Computed values

According to TASK, an O atom in an interstitial position near the boundary between monoclinic HfO$_2$(001) and amorphous SiO$_2$ (distance to interface 2 = 5.4 Å, in a-SiO$_2$, CN(Si) = 2 at q = 0, CN(Si) = 2 at q = -2) (remark: one site in one model; a metastable level in HSE06; the defect moves or rebonds away from this site; not converged with the cell's size; the same calculation in HSE06 missed its lab check) has a -1/-2 transition energy with respect to the valence-band top of monoclinic HfO$_2$ of 1.12 eV.